Simulation summary

At the HSE06 level, a Bᵢ center in β-silicon nitride (remark: a lower state may be missing; the guest may have taken a host atom's site; the host's gap may be too narrow; this method missed its lab check) shows an E(+/0) - E_VBM of 3.48 eV and an E_CBM - E(+/0) of 2.28 eV.
According to r2SCAN with HSE06 band edges, Rh on Pb's site in Pb2ZrTiO6 [R3m] (on the 3a site with 9 O neighbours at a mean 2.77 Å) (remark: less sure for a partly filled d or f shell; the host's gap is unsure) has an E(4+/2+) - E_VBM of 0.47 eV, an E_CBM - E(4+/2+) of 3.41 eV, an E(2+/+) - E_VBM of 0.72 eV and an E_CBM - E(2+/+) of 3.16 eV.
At the DD-r2SCAN level, a Zr_Al-Hf_Al pair in alpha-alumina [R3̄c, No. 167] (energetically preferred configuration in each charge state) (remark: not checked against measurements) shows an E(+/0) - E_VBM of 7.05 eV, a ∂(ε(+1/0) − E_VBM)/∂P of 5 meV/GPa and a pressure coefficient of E_C − ε(+1/0) of 45 meV/GPa.
At the HISS level, N on O's site in bixbyite In2O3 [Ia-3] (net spin 1 μB at charge 0 and 0 μB at charge -1) (remark: this method missed its lab check) shows an E(0/-) - E_VBM of 2.54 eV and an E_CBM - E(0/-) of 1.01 eV.
At the HSE06 level, interstitial Ru in monoclinic ZrO2 [P21/c] (remark: a lower state may be missing; less sure for a partly filled d or f shell; a charge may not be stable; an unsure finite-size correction; the carriers may be the host's own; the host's gap may be too narrow; this method missed its lab check) shows an E(5+/4+) - E_VBM of 0.19 eV.
According to dielectric-dependent range-separated hybrid r2SCAN, rhenium substituting for tungsten next to one hydrogen adatom in free-standing monolayer 2H-WSe₂ (remark: the same atoms are lower as another defect; a charge is only barely stable; such values missed their lab check) has an E(2+/+) - E_VBM of 0.12 eV, an E_CBM - E(2+/+) of 2.46 eV and an ε(+2/+1) vs. vacuum of -5.65 eV.
At the r2SCAN+rVV10 with HSE06 band edges + a hydrogenic model with r2SCAN's band mass level, a Liᵢ center in alpha-antimony telluride (remark: an unsure finite-size correction; a lower state may be missing; spin-orbit coupling matters here, and is left out; this method missed its lab check) shows an E(+/0) - E_VBM of 0.43 eV and an E_CBM - E(+/0) of 0.00 eV.
According to DD-r2SCAN, a Sn_Si-S_O pair in α-quartz silica [P3₂21, No. 154] (energetically preferred configuration in each charge state) (remark: not checked against measurements) has an E(0/-) - E_VBM of 7.96 eV, a ∂(ε(0/-1) − E_VBM)/∂P of 78 meV/GPa and a pressure coefficient of E_C − ε(0/-1) of 51 meV/GPa.